First-principles data

Calculations on La5PdGe2 (Pbam) with r2SCAN yield a reflectivity for light of wavelength 450 nm of 48 %, a reflectivity for light of wavelength 550 nm of 50 %, a reflectivity for light of wavelength 633 nm of 52 % and a reflectivity for light of wavelength 650 nm of 52 %.
With r2SCAN, we obtain for Zr2TaRu (Imm2) a reflectivity for light of wavelength 450 nm of 56 %, a reflectivity for light of wavelength 550 nm of 61 %, a reflectivity for light of wavelength 633 nm of 61 % and a reflectivity for light of wavelength 650 nm of 60 %.